Calculated properties

## amorphous In-Ga-Zn oxide (In:Ga:Zn = 10:1:1), In atom (bonded to 5 O; to 4 O without the defect; 2.48 Å from the defect) at interstitial H (charge -1; as a hydroxyl; nearest metals In at 2.4 Å, In at 2.5 Å, In at 2.7 Å, In at 2.9 Å and Ga at 3.2 Å)
HSE06 on r²SCAN geometries results
remark: such values missed their lab check, which had only other elements; a learned potential made the glass; it may ionize in a larger cell; metals trap two of the electrons, and in HSE06 such forms are almost never as stable as charge +1; includes a lasting rearrangement of the glass
¹¹⁵In C_Q: -132 MHz

## In2O3 in the amorphous phase, In atom (bonded to 6 O; 3.70 Å from the defect) at interstitial H (charge +1; as a hydroxyl; nearest metals In at 2.6 Å, In at 2.7 Å, In at 2.7 Å, In at 2.9 Å and In at 2.9 Å)
HSE06 on r²SCAN geometries results
remark: such values missed their lab check, which had only other elements; a learned potential made the glass; the sign means little, as η is near 1
¹¹⁵In C_Q: 128 MHz

## amorphous In-Ga-Zn-O (In:Ga:Zn = 1:2:1), In atom (bonded to 5 O at 2.02 to 2.35 Å), defect-free, melt-quenched sample 6
LAK on r²SCAN geometries results
remark: such values missed their lab check, which had only other elements; a learned potential made the glass
¹¹⁵In C_Q: 170 MHz

## amorphous In-Ga-Zn oxide (In:Ga:Zn = 1:1:2), In atom (with a share of the trapped electrons; neighbours O at 2.11 and 2.16 Å; nearest metal Ga at 3.18 Å; 2.97 Å from the defect) at interstitial H (charge -1; as a hydroxyl; nearest metals Ga at 2.3 Å, Zn at 2.4 Å, In at 3.0 Å, Ga at 3.1 Å and In at 3.1 Å)
LAK on r²SCAN geometries results
remark: such values missed their lab check, which had only other elements; a learned potential made the glass; it may ionize in a larger cell; metals trap two of the electrons, and in HSE06 such forms are almost never as stable as charge +1; the sign means little, as η is near 1
¹¹⁵In C_Q: 420 MHz
quadrupole asymmetry parameter η: 0.95

## amorphous In-Ga-Zn-O (In:Ga:Zn = 5:1:3), In atom (bonded to 5 O at 2.04 to 2.29 Å), defect-free, melt-quenched sample 5
LAK on r²SCAN geometries results
remark: such values missed their lab check, which had only other elements; a learned potential made the glass
¹¹⁵In C_Q: -252 MHz

## amorphous In-Ga-Zn oxide (In:Ga:Zn = 2:1:3), In atom (bonded to 5 O; to 6 O without the defect; 2.20 Å from the defect) at an O vacancy holding one H (charge -1; as H on metal; the missing O was bonded to 2 In, 1 Ga and 1 Zn; nearest metals In at 1.8 Å, In at 2.2 Å, Ga at 2.4 Å, Zn at 2.8 Å and Zn at 3.4 Å)
LAK on r²SCAN geometries results
remark: such values missed their lab check, which had only other elements; a learned potential made the glass; it may ionize in a larger cell; metals trap two of the electrons, and in HSE06 such forms are almost never as stable as charge +1; includes a lasting rearrangement of the glass
¹¹⁵In C_Q: 229 MHz

## amorphous In-Ga-O with In:Ga = 2:1, In atom (bonded to 5 O; to 6 O without the defect; 3.40 Å from the defect) at an O vacancy with one H 2.6 Å away (charge -1; as H on metal; the missing O was bonded to 2 In and 1 Ga; the metals nearest to the vacant site are In at 1.4 Å, In at 1.9 Å, Ga at 2.2 Å, In at 3.4 Å and In at 3.4 Å)
r2SCAN results
remark: such values missed their lab check, which had only other elements; a learned potential made the glass; metals trap two of the electrons, and in HSE06 such forms are almost never as stable as charge +1
¹¹⁵In C_Q: -262 MHz
quadrupole asymmetry parameter η: 0.53

## amorphous In-Zn-O with In:Zn = 2:1, In atom (bonded to 6 O at 2.12 to 2.27 Å), defect-free, melt-quenched sample 5
r²SCAN with semicore states results
remark: such values missed their lab check, which had only other elements; a learned potential made the glass
¹¹⁵In C_Q: -162 MHz

## amorphous In-Zn oxide (In:Zn = 5:1), In atom (bonded to 6 O; 3.77 Å from the defect) (the lower in coupling of 2 such) at an O vacancy holding two H (charge 0; as two H on metals; the missing O was bonded to 2 In and 1 Zn; nearest metals Zn at 2.0 Å, In at 2.2 Å, In at 2.5 Å, Zn at 2.7 Å and In at 3.5 Å)
r2SCAN results
remark: such values missed their lab check, which had only other elements; a learned potential made the glass; includes a lasting rearrangement of the glass
¹¹⁵In C_Q: -241 MHz
quadrupole asymmetry parameter η: 0.20

## amorphous In-Ga oxide (In:Ga = 1:2), In atom (bonded to 5 O; to 6 O without the defect; 2.49 Å from the defect) at an O vacancy (charge +2; the missing O was bonded to 2 In and 1 Ga; nearest metals In at 2.1 Å, Ga at 2.2 Å, In at 2.5 Å, In at 2.9 Å and In at 3.1 Å)
LAK on r²SCAN geometries results
remark: such values missed their lab check, which had only other elements; a learned potential made the glass; includes a lasting rearrangement of the glass
¹¹⁵In C_Q: 316 MHz

## amorphous In-Zn oxide (In:Zn = 1:2), In atom (bonded to 6 O; 3.57 Å from the defect) at an O vacancy holding two H (charge +2; as one H on metal and a hydroxyl; the missing O was bonded to 2 In and 2 Zn; nearest metals Zn at 1.9 Å, In at 2.4 Å, Zn at 2.7 Å, In at 2.7 Å and Zn at 3.1 Å)
r2SCAN results
remark: such values missed their lab check, which had only other elements; a learned potential made the glass; the sign means little, as η is near 1
¹¹⁵In C_Q: -163 MHz
quadrupole asymmetry parameter η: 0.99

## amorphous In-Ga-Zn-O (In:Ga:Zn = 1:3:2), In atom (with a share of the trapped electrons; neighbours O at 2.13, 2.17 and 2.17 Å; nearest metal In at 2.90 Å; 3.88 Å from the defect) at interstitial H (charge -1; as a hydroxyl; nearest metals Zn at 2.6 Å, Zn at 2.7 Å, Ga at 2.7 Å, In at 2.8 Å and Ga at 2.9 Å)
r2SCAN results
remark: such values missed their lab check, which had only other elements; a learned potential made the glass; metals trap two of the electrons, and in HSE06 such forms are almost never as stable as charge +1
¹¹⁵In C_Q: -290 MHz
quadrupole asymmetry parameter η: 0.41